First-principles data

| formula | symmetry | case | theory | result |
|---|---|---|---|---|
| rhombohedral MgVO3 | R-3, rhombohedral | in the ferromagnetic phase | r2SCAN | cell length a 4.987 Å; c 13.80 Å; density ρ 4.130 g cm⁻³; mean distance to the closest neighbouring atom 1.883 Å |
| hexagonal Zr3Pd2NiAl3 | P-62m, hexagonal | under uniaxial strain of +1% in the [11-20] direction | r2SCAN | cell length a 7.100 Å; c 3.513 Å; density ρ 6.746 g cm⁻³; mean distance to the closest neighbouring atom 2.637 Å; shortest Ni–X distance (X in the first shell) 2.462 Å; largest Ni–ligand distance in the first coordination shell 2.469 Å |
| tetragonal AgAl3In2Se8 | P-4, tetragonal | - | PET-OMat-S (machine-learned potential) | cell volume per atom 27 Å^3/atom |
| tetragonal Hf4FeIr3 | I4/mmm, tetragonal | - | r²SCAN-L | net magnetization 0.2 μB per atom |